DFT results

P42/mnm TaO2(100) on R-3m CuCrO2(11-20) by r2SCAN+rVV10 with HSE06 band edges (remark: this method failed a lab check: a barrier's change between two metals on one substrate) → Schottky barrier to the conduction band 1.23 eV, Schottky barrier to the valence band 2.03 eV
Re(0001) on YVO4(100) (zircon structure) by r2SCAN+rVV10 with HSE06 band edges → Schottky barrier to the conduction band 0.474 eV
CuAl(10-1) (C2/m)/GaN(10-10) (P63mc) interface by r2SCAN+rVV10 with HSE06 band edges (remark: this method failed a lab check: a barrier's change between two metals on one substrate) → Schottky barrier to the conduction band 1.11 eV, Schottky barrier to the valence band 2.09 eV
Pnma SrRuO3(010) on F-43m ZnS(100) by r2SCAN+rVV10 with HSE06 band edges (remark: this method failed a lab check: a barrier's change between two metals on one substrate) → Schottky barrier to the conduction band 1.03 eV, Schottky barrier to the valence band 2.38 eV
monolayer SnS2 on RuO2(110) by r2SCAN+rVV10 with HSE06 band edges (remark: this method failed a lab check: a barrier's change between two contacts, against spectra) → Schottky barrier to the conduction band 0.641 eV, Schottky barrier to the valence band 1.82 eV
ML WSe2/1T-TaSe2 by r2SCAN+rVV10 with HSE06 band edges (remark: this method failed a lab check: a barrier's change between two contacts, against spectra) → Schottky barrier to the conduction band 1.47 eV, Schottky barrier to the valence band 0.281 eV
MgAg(110) (Pm-3m)/SrS(100) (Fm-3m) interface by r2SCAN+rVV10 with HSE06 band edges (remark: this method failed a lab check: a barrier's change between two metals on one substrate) → Schottky barrier to the conduction band 0.929 eV, Schottky barrier to the valence band 2.49 eV
RuO2(101) (P42/mnm)/Te4O9(0001) (R-3) interface by r2SCAN+rVV10 with HSE06 band edges (remark: this method failed a lab check: a barrier's change between two metals on one substrate) → Schottky barrier to the conduction band 0.842 eV, Schottky barrier to the valence band 2.78 eV
Ru4Si3(001) (Pnma)/AlGaN2(110) (Pmc21) [wurtzite (10-10)] interface, coincidence cell 2 by r2SCAN+rVV10 with HSE06 band edges (remark: this method failed a lab check: a barrier's change between two metals on one substrate) → Schottky barrier to the conduction band 1.71 eV, Schottky barrier to the valence band 2.68 eV
I4/mmm In(101) on Fd-3m Ag2MoO4(111) by r2SCAN+rVV10 with HSE06 band edges (remark: this method failed a lab check: a barrier's change between two metals on one substrate) → Schottky barrier to the conduction band 0.957 eV, Schottky barrier to the valence band 2.54 eV
Si(110)/YSi interface, with segregated As by r2SCAN with HSE06 band edges (remark: this method failed a lab check: a barrier's change on adding atoms) → Schottky barrier to the conduction band 0.450 eV, Schottky barrier to the valence band 0.669 eV
NbN(10-12) (P-6m2)/Ga2O3(100) (C2/m) interface, coincidence cell 2 by r2SCAN+rVV10 with HSE06 band edges (remark: this method failed a lab check: a barrier's change between two metals on one substrate) → Schottky barrier to the conduction band -0.0376 eV, Schottky barrier to the valence band 4.21 eV